## cyclo[C(CH2CH3)CH2CH2CHCHCH] adsorbed on Mo(110)
r2SCAN+rVV10//rev-vdW-DF2 results
remark: the same calculation in rev-vdW-DF2 missed its lab check
adsorption energy ΔE_ads (exothermic negative): -3.05 eV
formation energy w.r.t. CH4(g) + H2(g): 5.59 eV

## WCl6 adsorbed on bare Si(100), with buckled dimers (p(2×2)), coverage 0.85 per nm², intact
RPBE-D3//r2SCAN+rVV10 results
remark: the same calculation in r2SCAN+rVV10 missed its lab check; partly dissociated, with a bond stretched by over 18%; at best metastable, as a reacted form is lower in r2SCAN+rVV10
adsorbate binding energy Eb (more negative = stronger binding): -2.72 eV

## EtSH adsorbed on a free monolayer of MoS2, with one top S in 16 missing, coverage 0.72 per nm², intact
ωB97M-V//r2SCAN+rVV10 results
remark: not checked against measurements
adsorbate binding energy Eb (more negative = stronger binding): -0.70 eV

## Mo(CO)6 adsorbed on silanol-terminated α-cristobalite SiO2(101), 4.9 single (non-geminal) silanols per nm², coverage 0.61 × 10¹⁴ cm⁻², molecular state
CCSD(T)-corrected RPA+rSE//r2SCAN+rVV10 results
remark: not checked against measurements
adsorbate binding energy Eb (more negative = stronger binding): -0.49 eV

## Al(NMe2)3 adsorbed on amorphous Al2O3 with 7.2 OH per nm², coverage 0.90 × 10¹⁴ cm⁻², molecular state
r2SCAN+rVV10 results
remark: not checked against measurements; one small patch, and a learned potential made the glass; counts from the monomer, though the vapour can be largely dimers; the surface is metastable, as it has a lower form; at best metastable, as a reacted form is lower in r2SCAN+rVV10; a bond of the surface opens
adsorbate binding energy Eb (more negative = stronger binding): -2.43 eV

## Al(CH3)3 adsorbed on Al/Co-terminated CoAl(110) precovered with 14.3 Al per nm², 0.91 nm² cell
optB88-vdW//rev-vdW-DF2 results
remark: the same calculation in rev-vdW-DF2 missed its lab check on clean surfaces; an adsorbed state may be short-lived; it may split as it lands
adsorption energy ΔE_ads (exothermic negative): -1.33 eV
adsorption energy relative to that on the clean surface (positive = destabilized): -0.12 eV

## HCHO adsorbed on Rh(111)
RPBE//rev-vdW-DF2 results
remark: the same calculation in rev-vdW-DF2 missed its lab check
adsorption energy ΔE_ads (exothermic negative): -0.34 eV
formation energy relative to CH4(g), H2O(g) and H2(g): 2.03 eV

## MoO2Cl2 on Si-terminated tetragonal MoSi2(112) with 19.4 preadsorbed Mo atoms per nm², lateral cell area: 1.24 nm²
optB88-vdW//rev-vdW-DF2 results
remark: the same calculation in rev-vdW-DF2 missed its lab check on clean surfaces; the surface itself rearranges; an adsorbed state may be short-lived; it may split as it lands
adsorption energy ΔE_ads (exothermic negative): -6.91 eV

## Hf/N-terminated HfN(100) with adsorbed CH3CH(CH3)CH3
optB88-vdW//rev-vdW-DF2 results
remark: the same calculation in rev-vdW-DF2 missed its lab check; the program warned about an electronic state
adsorption energy ΔE_ads (exothermic negative): -0.53 eV
formation energy w.r.t. CH4(g) + H2(g): 1.37 eV

## NHNH adsorbed on Ru(10-15)
optB88-vdW//rev-vdW-DF2 results
remark: the same calculation in rev-vdW-DF2 missed its lab check
adsorption energy ΔE_ads (exothermic negative): -3.07 eV
formation energy w.r.t. NH3(g) + H2(g): 0.10 eV

## SiH3(NMe2) adsorbed on AlN(0001), with NH2 on three in four of the top Al atoms and NH3 on the rest, coverage 1.00 × 10¹⁴ cm⁻², molecular state
RPBE-D3//r2SCAN+rVV10 results
remark: not checked against measurements; the slab has an unscreened polarization field
adsorbate binding energy Eb (more negative = stronger binding): -0.51 eV

## MeCHO adsorbed on W(110), with half a layer of O in threefold hollows (2×1), coverage 0.88 × 10¹⁴ cm⁻², molecular state
r2SCAN+rVV10 results
remark: not checked against measurements
adsorbate binding energy Eb (more negative = stronger binding): -1.76 eV

## H2O adsorbed on Si-terminated CoSi2(111) precovered with 10.8 O per nm², 1.12 nm² cell
r2SCAN+rVV10//rev-vdW-DF2 results
remark: the same calculation in rev-vdW-DF2 missed its lab check on clean surfaces; the surface itself rearranges; the layer rearranges into a lower form than its reference; the layer has a lower arrangement that the search missed; may include a further rebuilding of the surface
adsorption energy ΔE_ads (exothermic negative): -0.92 eV
adsorption energy relative to that on the clean surface (positive = destabilized): -0.46 eV

## atomic Cl on the hydroxylated monoclinic ZrO2(-111) surface carrying 4.5 bridging OH groups per nm², 0.75 adsorbates per nm²
RPBE-D3//r2SCAN+rVV10 results
remark: not checked against measurements
adsorbate binding energy Eb (more negative = stronger binding): -1.29 eV
adsorption energy referenced to half a gas-phase Cl2 molecule: 0.01 eV

## MgCp2 adsorbed on β-Si3N4(0001) with 6.0 OH and 6.0 NH per nm², coverage 0.67 × 10¹⁴ cm⁻², molecular state
RPBE-D3//r2SCAN+rVV10 results
remark: not checked against measurements; the surface is metastable, as it has a lower form
adsorbate binding energy Eb (more negative = stronger binding): -0.50 eV

## Al/Sc-terminated Al3Sc(111) with adsorbed Al(C2H5)I2
RPBE//rev-vdW-DF2 results
remark: the same calculation in rev-vdW-DF2 missed its lab check; some starts fell apart, so it may be short-lived
adsorption energy ΔE_ads (exothermic negative): -1.10 eV
formation energy relative to Al(s), CH4(g), HI(g) and H2(g): -1.42 eV

## AlHCl2 adsorbate on Co(0001)
RPBE//rev-vdW-DF2 results
remark: the same calculation in rev-vdW-DF2 missed its lab check; a bond is so stretched that an adsorbate may be little more than its pieces; some starts fell apart, so it may be short-lived
adsorption energy ΔE_ads (exothermic negative): -0.57 eV
energy of formation from Al(s), HCl(g) and H2(g): -2.19 eV

## adsorbed H2S on an unsupported WSe2 monolayer, coverage 0.66 × 10¹⁴ cm⁻², molecular state
r2SCAN+rVV10 results
remark: not checked against measurements
adsorbate binding energy Eb (more negative = stronger binding): -0.16 eV

## SiH3(NiPr2) adsorbed on hydroxylated anatase TiO2(001), with 4.7 terminal OH per nm², coverage 0.78 per nm², intact
HSE06-D3//r2SCAN+rVV10 results
remark: not checked against measurements; the real surface's reconstruction is left out
adsorbate binding energy Eb (more negative = stronger binding): -0.94 eV

## Al(CH3CH(CH2)CH3)3 adsorbed on Al-terminated θ-CuAl2(001) precovered with 1.6 CH3CH(CH2)CH3 per nm², lateral cell area: 1.83 nm²
RPBE//rev-vdW-DF2 results
remark: the same calculation in rev-vdW-DF2 missed its lab check on clean surfaces; the layer rearranges into a lower form than its reference; an adsorbed state may be short-lived; it may split as it lands
adsorption energy ΔE_ads (exothermic negative): 0.57 eV

## Ti(OMe)4 adsorbed on amorphous HfO2 with 6.7 OH per nm², coverage 0.84 per nm², intact
RPBE-D3//r2SCAN+rVV10 results
remark: not checked against measurements; one small patch, and a learned potential made the glass; counts from the monomer, though the vapour can be largely dimers; a bond of the surface opens
adsorbate binding energy Eb (more negative = stronger binding): -1.72 eV

## Ti(OiPr)4 adsorbed on fluorinated β-Ga2O3(010), with 2.9 terminal F and 8.7 bridging F per nm², coverage 0.49 × 10¹⁴ cm⁻², molecular state
r2SCAN+rVV10 results
remark: not checked against measurements; the surface is metastable, as it has a lower form
adsorbate binding energy Eb (more negative = stronger binding): -3.48 eV

## H2 adsorbed on Ir(111) precovered with 13.6 F per nm², 1.03 nm² cell
optB88-vdW//rev-vdW-DF2 results
remark: the same calculation in rev-vdW-DF2 missed its lab check on clean surfaces
adsorption energy ΔE_ads (exothermic negative): -0.78 eV

## RuO4 adsorbate on hydroxylated hexagonal wurtzite ZnO(10-10) with surface densities of 3.0 nm⁻² terminal OH, 3.0 nm⁻² bridging OH and 3.0 nm⁻² H2O, coverage 0.75 × 10¹⁴ cm⁻², molecular state
ωB97M-V//r2SCAN+rVV10 results
remark: not checked against measurements
adsorbate binding energy Eb (more negative = stronger binding): -0.51 eV